Ba3Sr3Ir3Al2Ga [Cm], +0.8% uniaxial strain parallel to [010]
functional: DFT-PBEsol
mean atomic volume: 33.6 Å³/atom

W2ReS4Se2 [Cm]
functional: r²SCAN+D3(BJ)
mean atomic volume: 18.7 Å³/atom